{"compound": "O interstitial solute at the 64° (8 -9 1 12)/(3 2 -5 -18) asymmetric GB in hcp-Ru", "system": "site ranked 2 of 159 from the most stable by a learned potential, 0.8 solute atoms per nm²", "method": "DFT (PBEsol)", "remark": "not checked against measurements", "solute segregation energy with respect to the most stable solute site in bulk Ru (negative for attraction) [eV]": -2.58}